DFT results

At the LAK on r2SCAN geometries level, an In atom (bonded to 6 O and 1 H; to 6 O without the defect; 1.94 Å from the defect) at interstitial H (charge -1; as H on metal; nearest metals In at 1.9 Å, In at 1.9 Å, Ga at 2.6 Å, In at 3.2 Å and Ga at 3.3 Å) in amorphous oxide of In and Ga in the atomic ratio 2:1 (remark: such values missed their lab check, which had only other elements; a learned potential made the glass; usually not the lowest form at this charge; includes a lasting rearrangement of the glass) shows a nuclear quadrupole interaction constant C_Q(¹¹⁵In) of -124 MHz. At the LAK on r2SCAN geometries level, an In atom (bonded to 5 O; to 6 O without the defect; 2.54 Å from the defect) at an O vacancy (charge +2; the missing O was bonded to 4 In; nearest metals In at 2.1 Å, In at 2.3 Å, In at 2.5 Å, In at 2.6 Å and In at 3.3 Å) in amorphous oxide of In and Zn in the atomic ratio 2:1 (remark: such values missed their lab check, which had only other elements; a learned potential made the glass) shows a nuclear quadrupole interaction constant C_Q(¹¹⁵In) of 273 MHz. According to HSE06 on r2SCAN geometries, an In atom (bonded to 5 O at 2.08 to 2.18 Å) in amorphous oxide of In and Zn in the atomic ratio 5:1 (melt-quench model no. 6, without defects) (remark: such values missed their lab check, which had only other elements; a learned potential made the glass) has a nuclear quadrupole interaction constant C_Q(¹¹⁵In) of 225 MHz. At the HSE06 on r2SCAN geometries level, an In atom (bonded to 4 O at 2.07 to 2.11 Å) in amorphous In-Ga-Zn oxide (In:Ga:Zn = 3:2:1) (defect-free, quenched sample 5) (remark: such values missed their lab check, which had only other elements; a learned potential made the glass) shows a nuclear quadrupole interaction constant C_Q(¹¹⁵In) of -292 MHz. At the LAK on r2SCAN geometries level, an In atom (bonded to 6 O; 3.11 Å from the defect) at interstitial H (charge -1; as a hydroxyl; nearest metals Zn at 2.4 Å, In at 2.5 Å, Zn at 2.7 Å, In at 2.8 Å and In at 3.0 Å) in amorphous mixed oxide of indium, gallium and zinc in the atomic proportions 4:1:1 (remark: such values missed their lab check, which had only other elements; a learned potential made the glass; it may ionize in a larger cell; metals trap two of the electrons, and in HSE06 such forms are almost never as stable as charge +1) shows a nuclear quadrupole interaction constant C_Q(¹¹⁵In) of -204 MHz. According to HSE06 on r2SCAN geometries, an In atom (bonded to 5 O at 2.05 to 2.41 Å) in amorphous In-Ga-Zn oxide (In:Ga:Zn = 3:1:1) (defect-free, quenched sample 8) (remark: such values missed their lab check, which had only other elements; a learned potential made the glass) has a nuclear quadrupole interaction constant C_Q(¹¹⁵In) of 133 MHz.